First-principles data

1. SiC₂N₄(110) (Pn3̄m)/Cu₃VS₄(110) (P4̄3m) junction: r2SCAN+rVV10 with HSE06 band edges valence offset (film less substrate) -1.81 eV, conduction offset (film less substrate) 1.75 eV
2. WSi₂ on a Si(111) substrate, with segregated H: r2SCAN with HSE06 band edges (remark: this method failed its lab check) electron barrier 0.54 eV, hole barrier 0.58 eV